Simulation summary

amorphous In-Ga oxide (In:Ga = 1:5), O atom (bonded to 3 Ga; 3.36 Å from the defect) at interstitial H (charge -1; as a hydroxyl; nearest metals Ga at 2.4 Å, Ga at 2.5 Å, In at 2.6 Å, Ga at 3.0 Å and Ga at 3.1 Å)
functional: LAK on r2SCAN geometries
remark: such values missed their lab check; a learned potential made the glass; metals trap two of the electrons, and in HSE06 such forms are almost never as stable as charge +1
¹⁷O quadrupolar coupling constant C_Q: 4.40 MHz

amorphous In-Zn oxide (In:Zn = 2:1), O atom (bonded to 4 In; 3.98 Å from the defect) at two interstitial H from a split H2 (charge 0; as one H on metal and a hydroxyl; the metals nearest to either H are Zn at 1.8 Å, In at 2.0 Å, Zn at 2.5 Å, In at 2.6 Å and In at 2.6 Å)
functional: HSE06 on r2SCAN geometries
remark: such values missed their lab check; a learned potential made the glass
¹⁷O quadrupolar coupling constant C_Q: -2.25 MHz

In-Ga-O in the amorphous phase (In:Ga at. ratio 1:2), O atom (bonded to 2 In and 2 Ga at 1.86 to 2.26 Å), sample 4, generated by quenching, no defect introduced
functional: r2SCAN with semicore states
remark: such values missed their lab check; a learned potential made the glass
¹⁷O quadrupolar coupling constant C_Q: 3.08 MHz

In-Ga-O in the amorphous phase (In:Ga at. ratio 2:1), O atom (bonded to 3 In and 1 Ga; 3.75 Å from the defect) at an O vacancy holding one H (charge -1; as H on metal; the missing O was bonded to 3 In and 1 Ga; nearest metals In at 1.9 Å, Ga at 2.1 Å, In at 2.1 Å, In at 2.6 Å and In at 3.3 Å)
functional: HSE06 on r2SCAN geometries
remark: such values missed their lab check; a learned potential made the glass; the structure isn't a minimum in HSE06; it may ionize in a larger cell; metals trap two of the electrons, and in HSE06 such forms are almost never as stable as charge +1
¹⁷O quadrupolar coupling constant C_Q: 2.37 MHz